Within DFT-PBEsol, NbCoPdSi2 (I-4m2) (remark: without LO-TO splitting) is found to have a top zone-centre optical mode of 558 1/cm.
Within hybrid DFT (HSE06), MgLu₃O (Pm-3m) (remark: without LO-TO splitting) is found to have a top zone-centre optical mode of 352 1/cm.